| formula | symmetry | case | theory | result |
|---|---|---|---|---|
| GdNb4Ge | Cmcm, No. 63 | - | r²SCAN | atomic volume 19.7 Å³ per atom |
| ThZrO4 | P-4m2, No. 115 | - | HSE06 | calculated band gap 4.48 eV |
| Ni7O8 | Fm-3m | transition: Néel | r2SCAN linear response | θCW (linear response) -500 K; linear-response magnon bandwidth W 175 meV; linear-response magnon speed 58.5 km s⁻¹ |
| Nb2MoRh | P42/mmc | - | PBE | atomic volume 16.6 Å³ per atom |
| MgCrF6 | R-3, No. 148 | - | r2SCAN+U | net magnetization 0.25 μ_B/atom |
| NaLuO2 | P4/mmm, No. 123 | - | r²SCAN | atomic volume 12.1 Å³ per atom |
| Hg3ZrF10 | Cmcm, No. 63 | - | PBE0 | net magnetization 0.00 μ_B/atom |
| EuPd2Bi2 | P4/nmm, No. 129 | - | r2SCAN+rVV10 | atomic volume 24.6 Å³ per atom |